Computed values

When a Cl dopant on a S site (Cl_S) in low-temperature germanium disulphide in Fdd2, no. 43 (16b position, fractional coordinates 0.09, 0.27, 0.41) is calculated with r2SCAN+rVV10 with HSE06 band edges, the PL band width W(300 K) for hole capture by the 0 state is 0.54 eV.
We ran r2SCAN with HSE06 band edges on a Sb dopant on a Ge site (Sb_Ge) in Bi₂Ge₃O₉ in P6₃/m, no. 176 and found that its emission bandwidth at 300 K for electron capture by a center of charge 0 is 0.70 eV.
We ran r2SCAN with HSE06 band edges on N on O's site in Mg2GeO4 in Fd-3m and found that its PL band width W(300 K) for hole capture by the -1 state is 0.69 eV.
We ran r2SCAN with HSE06 band edges on antisite Se on the O sublattice (Se_O) in La₂SiO₄Se in Pbcm, no. 57 (reduced coordinates (0.45, 0.23, 0.62), position 8e) (remark: further charges may be stable) and found that its emission bandwidth at 300 K for electron capture by a center of charge +1 is 0.55 eV.
When the F self-interstitial (Fᵢ) in RbNa₂TmF₆ in R3, no. 146 is calculated with r2SCAN with HSE06 band edges, the emission bandwidth at 300 K for electron capture by a center of charge 0 is 0.97 eV.
We ran r2SCAN with HSE06 band edges on Sm on Pt's site in BaSm2PtO5 in P4/mbm and found that its PL band width W(300 K) for hole capture by the 0 state is 0.74 eV.
We ran r2SCAN+rVV10 with HSE06 band edges on a missing F atom (v_F) in CaSn₂F₆ in P-1, no. 2 (Wyckoff position 2i (0.14, 0.92, 0.4)) and found that its PL band width W(300 K) for hole capture by the 0 state is 0.64 eV.
We ran r2SCAN with HSE06 band edges on a Ce dopant on a Mg site (Ce_Mg) in MgTa₂O₆ (magnesium ditantalate) in Pbcn, no. 60 and found that its PL band width W(300 K) for hole capture by the +1 state is 0.71 eV.